Sr$_{2}$AlBiO$_{6}$ (I4/m) by WC => computed lowest direct bandgap 1.042 eV